DFT results

* dysprosia in No. 206, Cu substitutional on Dy, Wyckoff 8a site, 6-fold coordinated by O, mean neighbour distance 2.28 Å: hybrid DFT (HSE06) shortest Cu–O separation, defect charge +2 1.91 angstrom, off-centre displacement of the Cu atom at charge +2 0.00 angstrom, shortest Cu–O separation, defect charge +1 1.98 angstrom, off-centre displacement of the Cu atom at charge +1 0.17 angstrom, shortest Cu–O separation, defect charge 0 2.09 angstrom, off-centre displacement of the Cu atom at charge 0 0.00 angstrom
* yttrium aluminum garnet (YAG), Cu incorporated on the Al sublattice (Cu<sub>Al</sub>), substitutional site 16a, coordination number 6 with O ligands, mean bond length at the site 1.92 Å: hybrid DFT (HSE06) shortest Cu–O separation, defect charge +2 1.89 angstrom, off-centre displacement of the Cu atom at charge +2 0.00 angstrom, shortest Cu–O separation, defect charge +1 1.86 angstrom, off-centre displacement of the Cu atom at charge +1 0.00 angstrom, shortest Cu–O separation, defect charge 0 1.98 angstrom, off-centre displacement of the Cu atom at charge 0 0.00 angstrom
* zirconium silicate in I4<sub>1</sub>/amd, Cu incorporated on the Si sublattice (Cu<sub>Si</sub>): hybrid DFT (HSE06) shortest Cu–O separation, defect charge -2 1.85 angstrom, off-centre displacement of the Cu atom at charge -2 0.04 angstrom, shortest Cu–O separation, defect charge -3 1.89 angstrom, off-centre displacement of the Cu atom at charge -3 0.05 angstrom